Computed values

1. ZrFe2Ga in Fm-3m: HSE06 max. atomic spin moment m<sub>s</sub> 3.128 μ_B
2. platinum ditelluride (PtTe<sub>2</sub>) in P-3m1, No. 164, +1.5% [1-100]/[11-20] shear strain: r2SCAN min. optical phonon freq. at Γ (imag. as negative) 108.6 cm⁻¹
3. ZrNbMn2 in P4/mmm: PET-OMat-S (machine-learned potential) elastic stiffness constant C<sub>44</sub> 41.40 GPa, Poisson's ratio (Voigt–Reuss–Hill average) 0.334, aggregate compressional wave velocity V<sub>P</sub> 5.559 km s⁻¹, transverse elastic wave velocity in the polycrystal 2.774 km s⁻¹, Debye temperature (elastic) 373.8 K
4. Ti<sub>2</sub>HfSiC<sub>4</sub> in P3m1, No. 156, (0001) plane strained biaxially by -0.8%: r2SCAN E<sub>strained</sub> − E<sub>unstrained</sub> 1.435 meV atom⁻¹, avg. in-plane stress (+ = tension) -2.238 GPa
5. Sr4Te3 in R-3m, +2% uniaxial strain along [11-20]: MS1 theoretical E<sub>gap</sub> 0.00 eV
6. Zn<sub>3</sub>Au<sub>2</sub>IrZr<sub>3</sub> in P-62m, No. 189: BEEF-vdW theoretical E<sub>gap</sub> 0.00 eV
7. orthorhombic mercuric oxide, +2.25% [100]/[001] shear strain: r2SCAN+D3(BJ) (remark: without LO-TO splitting) highest-frequency Γ mode without LO–TO splitting 593 cm⁻¹
8. Er2ScInO in P4/mmm: PBEsol (remark: doubtful) ΔE<sub>f</sub> -1.58 eV/atom
9. PdLa<sub>2</sub>Mg<sub>2</sub> in I4/mmm, No. 139, (001) plane strained biaxially by +1.5%: r2SCAN volume per atom 27.8 Å^3/atom
10. InCsS<sub>2</sub> in I-4m2, No. 119: MACE-MPA-0 (machine-learned potential) (remark: without LO-TO splitting) highest-frequency Γ mode without LO–TO splitting 256 cm⁻¹
11. Ca<sub>4</sub>PI<sub>5</sub> in C2/m, No. 12: PBEsol static k value 8.7
12. ZrSSe in Pmn21: r2SCAN+rVV10 min. optical phonon freq. at Γ (imag. as negative) 18.18 cm⁻¹